compound	system	method	remark	result
a Ge dangling bond (backed by three Ge) near the interface of GeO2 on Ge(001)	0.9 Å into the Ge from interface 1, total charge 0, reaction: Ge• + H2O → Ge-OH + H	r²SCAN+rVV10	one path at one site in one model; the bonds that change differ from those named; the released atom ends up bonded, not free; may include a change elsewhere in the stack; not checked against measurements	transition-state energy relative to the isolated neutral dangling bond and gas-phase H2O 1.22 eV; EFS relative to neutral DB + H2O(g) 0.84 eV
•Si≡O3 defect near the interface of SiO2 on Si-strained Si0.75Ge0.25(001)	3.6 Å into the amorphous SiO2 from interface 2, total charge 0, reaction: Si• + H2O → Si-OH + H	RPBE	one path at one site in one model; the bonds that change differ from those named; the released atom ends up bonded, not free; more than one step, with one saddle converged; not checked against measurements	transition-state energy relative to the isolated neutral dangling bond and gas-phase H2O 0.57 eV
trivalent Si center back-bonded to two Si atoms and one O atom near the Si(001)/HfSiO4 interface	0.7 Å into the Si from interface 1, the upper (001) face of Si against HfSiO4, total charge 0, reaction: Si• + H2O → Si-OH + H	HSE	one path at one site in one model; the released atom ends up bonded, not free; more than one step, with one saddle converged; not checked against measurements	transition-state energy relative to the isolated neutral dangling bond and gas-phase H2O 0.46 eV
an In dangling bond (backed by two As and one O) near the interface of Al2O3 on In-terminated InAs(001)	0.7 Å into the InAs from interface 2, the lower cation-terminated (001) face of InAs against Al2O3, total charge 0, reaction: In• + H2O → In-OH + H	HSE	one path at one site in one model; the released atom ends up bonded, not free; an end point may not be fully relaxed; not checked against measurements	transition-state energy relative to the isolated neutral dangling bond and gas-phase H2O 2.01 eV